Computed values

When the (0001) surface of SrBi2Te4 (R-3m) is calculated with the study of adsorption in HSE06 (starting from r²SCAN+rVV10's structures), the ΔE$_{ads}$(CO) at the HSE06 level is 0.00 eV.
When Na$_{4}$MnO$_{4}$ (P$\bar{1}$) is calculated with HSE06, the computed electronic band gap is 2.39 eV.
We ran r2SCAN on Ba$_{16}$MoGe$_{16}$Si$_{15}$ (R3) and found that its volume per atom is 26.8 A^3/atom.
We ran HSE06 with spin-orbit coupling on NbSe$_{2}$Br$_{2}$ (P$\bar{1}$) and found that its computed electronic band gap is 1.84 eV.
When Ba$_{5}$Ta$_{4}$O$_{15}$ (P$\bar{3}$m1) is calculated with HSE06, the computed direct band gap is 4.58 eV.
We ran r²SCAN+rVV10 on the (100) surface plane of Tl$_{2}$Zn$_{3}$F$_{8}$ (C2/m) and found that its ionization potential (IP) is 6.24 eV.
We ran r2SCAN on Th$_{2}$Mn$_{12}$P$_{7}$ (P$\bar{6}$) (elements: metals) (remark: another defect is cheaper) and found that its lowest formation energy of an A$_{B}$ + B$_{A}$ antisite defect pair is 3.07 eV.
When the (211) surface plane of B27 FeB is calculated with r2SCAN, the work function Φ is 4.80 eV. Measurements on FeB (Pnma) find a work function of 3.6 eV.